Simulation summary

formula & space group & case & functional & result \\
\hline
Ni$_3$V & I4/mmm & on the lattice of VPd3 & PBE & mean density of states in a window of roughly ±0.2 eV centred on E$_F$ 0.977 states/eV per atom; average Fermi velocity 2.054 10⁵ m/s; largest on-site spin moment 0.000 μ_B \\
SnHgNP & P-6m2 & - & r2SCAN+rVV10 & mean density of states in a window of roughly ±0.2 eV centred on E$_F$ 0.681 states/eV per atom; average Fermi velocity 3.671 10⁵ m/s \\
SbTe & P63/mmc & started as NiAs type & PW91 & mean density of states in a window of roughly ±0.2 eV centred on E$_F$ 0.533 states/eV per atom; average Fermi velocity 9.158 10⁵ m/s \\
Al$_2$NiCo & P4/mmm & - & PBE & mean density of states in a window of roughly ±0.2 eV centred on E$_F$ 0.560 states/eV per atom; average Fermi velocity 4.232 10⁵ m/s; electron spin polarization in an energy window around E$_F$ -4.01 %; largest on-site spin moment 0.559 μ_B \\